PET-MAD-S 1.6 (machine-learned potential) predicts that Hg3PdGa2Al3 [P-62m] has a formation energy per atom of -0.02 eV atom⁻¹.

SCAN+rVV10 predicts that Zr2SnSSe5 [Cm] has a formation energy per atom of -1.12 eV atom⁻¹.

r²SCAN-L gives ordered Rb0.5K0.5CuH2 [F-43m] a formation energy per atom of -0.15 eV atom⁻¹.

PET-OMat-S (machine-learned potential) predicts that Lu2FeGaC [P4/mmm] has a formation energy per atom of -0.47 eV atom⁻¹.

PBEsol predicts that RhPt5Ag4 [P4/mmm] has a formation energy per atom of 0.04 eV atom⁻¹.

MACE-MPA-0 (machine-learned potential) gives V4CrS4 [I4/m] a formation energy per atom of -0.82 eV atom⁻¹.

MS2 predicts that ZnHgV2O7 [C2] (C2 chemical order, 33% hetero-pairs) (remark: doubtful: it includes the strain energy of another functional's geometry) has a formation energy per atom of -1.74 eV atom⁻¹.

vdW-DF3-opt1 predicts that Hg8Ge [I4/mmm] has a formation energy per atom of 0.09 eV atom⁻¹.